Calculations on orthorhombic MgBa2P2 in Cmc21 with PET-MAD-S 1.6 (machine-learned potential) yield a lowest Γ-point phonon frequency excluding acoustic modes (imaginary reported as negative) of 62.25 1/cm, an isotropic average of the lattice thermal conductivity tensor at 300 K of 2.582 W/(m·K) and a direction-averaged lattice contribution to the thermal conductivity at 300 K with every element isotopically pure of 2.607 W/(m·K).